When the (010) surface plane of LuRb$_3$F$_6$ [C2/m] (thickness t = 6.6 Å) is calculated with HISS, the electron affinity is 1.10 eV.
When the (110) surface of rutile TiO2 [P42/mnm] (9.8 Å film) is calculated with PBEsol, the electron affinity is 6.00 eV. Measurements on TiO2 (rutile, P42/mnm) find an electron affinity of 4 eV (single crystal, vacuum-reduced n-type, derived using Au work function 4.9 eV, Au Schottky barrier height).